Computed values

Task: estimate the r2SCAN+rVV10 result for the etch step *HfF4 + *O + HF(g) + H2O(g) → *HfF4-F + *O-H + H2O(g) (HF splitting its H-F bond over HfF4 and O, with H2O as the proton's relay) on a-HfO2 with 6.7 F/nm² (at a site where one Hf atom starts bonded to O at 1.96, O at 2.03, O at 2.03, F at 2.16, F at 2.18, F at 2.25, F at 2.43 Å, 1.19 nm² cell) (remark: one patch of a glass that a learned potential made; one site of one small amorphous model; the saddle covers only a later part of the step; the surface is metastable, as it has a lower form).
Answer: Bader charge of the reacting Hf atom at the transition state 2.76 e and Bader charge of the reacting F atom at the transition state -0.74 e

Task: estimate the r2SCAN+rVV10 result for the reaction O-Hf(C5H5)(NMe2)2* + NH3 → O-Hf(C5H5)(NH2)(NMe2)* + HNMe2 (co-reactant's ligand exchange; following O-H* + HfCp(NMe2)3 → O-Hf(C5H5)(NMe2)2* + HNMe2; the grafted Hf is bonded to one O of the surface) on SiO2(101) surface (α-cristobalite) bearing 4.9 OH/nm² as single silanols (1.63 nm² cell).
Answer: Bader charge of the reacting Hf atom at the transition state 2.48 e and Bader charge of the reacting H atom at the transition state 0.49 e

Task: estimate the r2SCAN+rVV10 result for the reaction HfCp2Cl2 → Hf(C5H5)2Cl* + Cl* (HfCp2Cl2 = dichlorobis(cyclopentadienyl)hafnium) on Cu(111) (clean surface) (0.88 nm² cell).
Answer: Bader charge of the reacting Hf atom at the transition state 2.06 e and Bader charge of the reacting Cl atom at the transition state -0.63 e

Q: What does r2SCAN+rVV10 give for the reaction N-Hf(NEtMe)3* + N2H4 → N-Hf(NEtMe)2(NHNH2)* + HNEtMe (co-reactant's ligand exchange; following N-H* + Hf(NEtMe)4 → N-Hf(NEtMe)3* + HNEtMe; the grafted Hf is bonded to one NH and one NH2 of the surface) on (0001) surface of β-Si3N4 covered by 6.0 NH2 and 6.0 NH per nm² (1.50 nm² cell)?
A: The Bader charge of the reacting Hf atom at the transition state is 2.49 e and the Bader charge of the reacting H atom at the transition state is 0.47 e.